Computed values

Calculations on SrCu2F8 (space group I-4) with r²SCAN yield a 16 component of the elastic stiffness tensor in Voigt notation of -4.4 GPa. With r²SCAN, we obtain for Fe5B6 (space group Cmmm, no. 65) a 11 component of the elastic stiffness tensor in Voigt notation of 472 GPa, a 12 component of the elastic stiffness tensor in Voigt notation of 159 GPa, a 13 component of the elastic stiffness tensor in Voigt notation of 121 GPa, a 22 component of the elastic stiffness tensor in Voigt notation of 502 GPa, a 23 component of the elastic stiffness tensor in Voigt notation of 144 GPa and a 33 component of the elastic stiffness tensor in Voigt notation of 349 GPa. With r2SCAN+rVV10, we obtain for C11H19NO4 (space group P1, no. 1) a 44 component of the elastic stiffness tensor in Voigt notation of 8.7 GPa, a 55 component of the elastic stiffness tensor in Voigt notation of 9.3 GPa, a 66 component of the elastic stiffness tensor in Voigt notation of 14.0 GPa, a 14 component of the elastic stiffness tensor in Voigt notation of -0.8 GPa, a 15 component of the elastic stiffness tensor in Voigt notation of -1.0 GPa and a 16 component of the elastic stiffness tensor in Voigt notation of 9.9 GPa. With r2SCAN+rVV10, we obtain for Ag2CuSiTe4 (space group I-4, no. 82) a 11 component of the elastic stiffness tensor in Voigt notation of 63.7 GPa, a 12 component of the elastic stiffness tensor in Voigt notation of 52.8 GPa, a 13 component of the elastic stiffness tensor in Voigt notation of 49.5 GPa, a 33 component of the elastic stiffness tensor in Voigt notation of 59.5 GPa, a 44 component of the elastic stiffness tensor in Voigt notation of 15.8 GPa and a 66 component of the elastic stiffness tensor in Voigt notation of 20.0 GPa. With r²SCAN, we obtain for Ba3Pt2Au4 (space group C2/m, no. 12) a 44 component of the elastic stiffness tensor in Voigt notation of 17.5 GPa, a 55 component of the elastic stiffness tensor in Voigt notation of 24.7 GPa, a 66 component of the elastic stiffness tensor in Voigt notation of 17.7 GPa, a 15 component of the elastic stiffness tensor in Voigt notation of -10.7 GPa, a 25 component of the elastic stiffness tensor in Voigt notation of -23.0 GPa and a 35 component of the elastic stiffness tensor in Voigt notation of -11.6 GPa. Calculations on GaSeF (space group Pnnm, no. 58) with r2SCAN+rVV10 yield a 44 component of the elastic stiffness tensor in Voigt notation of 17.5 GPa, a 55 component of the elastic stiffness tensor in Voigt notation of 38.0 GPa and a 66 component of the elastic stiffness tensor in Voigt notation of 17.4 GPa. Calculations on ZnSnF4 (space group P1, no. 1) with r²SCAN yield a 11 component of the elastic stiffness tensor in Voigt notation of 47.7 GPa, a 12 component of the elastic stiffness tensor in Voigt notation of 21.0 GPa, a 13 component of the elastic stiffness tensor in Voigt notation of 10.8 GPa, a 22 component of the elastic stiffness tensor in Voigt notation of 63.1 GPa, a 23 component of the elastic stiffness tensor in Voigt notation of 6.3 GPa and a 33 component of the elastic stiffness tensor in Voigt notation of 48.6 GPa. Calculations on TbAuSn (space group P63mc, no. 186) with r²SCAN yield a 11 component of the elastic stiffness tensor in Voigt notation of 162 GPa, a 12 component of the elastic stiffness tensor in Voigt notation of 84.3 GPa, a 13 component of the elastic stiffness tensor in Voigt notation of 45.5 GPa, a 33 component of the elastic stiffness tensor in Voigt notation of 124 GPa and a 44 component of the elastic stiffness tensor in Voigt notation of 55.9 GPa. With r²SCAN, we obtain for MnFeB (space group Pnma, no. 62) a 11 component of the elastic stiffness tensor in Voigt notation of 384 GPa, a 12 component of the elastic stiffness tensor in Voigt notation of 160 GPa, a 13 component of the elastic stiffness tensor in Voigt notation of 109 GPa, a 22 component of the elastic stiffness tensor in Voigt notation of 316 GPa, a 23 component of the elastic stiffness tensor in Voigt notation of 153 GPa and a 33 component of the elastic stiffness tensor in Voigt notation of 414 GPa. Calculations on CaBiIn2Te4 (space group P2/m, no. 10) with r2SCAN+rVV10 yield a 11 component of the elastic stiffness tensor in Voigt notation of 68.0 GPa, a 12 component of the elastic stiffness tensor in Voigt notation of 21.1 GPa, a 13 component of the elastic stiffness tensor in Voigt notation of 32.6 GPa, a 22 component of the elastic stiffness tensor in Voigt notation of 69.1 GPa, a 23 component of the elastic stiffness tensor in Voigt notation of 31.6 GPa and a 33 component of the elastic stiffness tensor in Voigt notation of 63.8 GPa. Calculations on GaSb3Se6 (space group Cmc21) with r2SCAN+rVV10 (remark: elastically unstable) yield a 44 component of the elastic stiffness tensor in Voigt notation of 4.7 GPa, a 55 component of the elastic stiffness tensor in Voigt notation of 14.0 GPa and a 66 component of the elastic stiffness tensor in Voigt notation of -8.7 GPa. With r2SCAN+rVV10, we obtain for PtN2S2 (space group C2/m, no. 12) (remark: elastically unstable) a 11 component of the elastic stiffness tensor in Voigt notation of 110 GPa, a 12 component of the elastic stiffness tensor in Voigt notation of 32.9 GPa, a 13 component of the elastic stiffness tensor in Voigt notation of 6.2 GPa, a 22 component of the elastic stiffness tensor in Voigt notation of 109 GPa, a 23 component of the elastic stiffness tensor in Voigt notation of 6.4 GPa and a 33 component of the elastic stiffness tensor in Voigt notation of 15.2 GPa.